Computed values

According to DFT-PBEsol, Ca3Ag3PAs2 (P-6) (-1.2% biaxial strain in the (0001) plane) has an energy relative to the unstrained cell of 2.450 meV/atom and a mean in-plane stress, positive in tension of -1.658 GPa.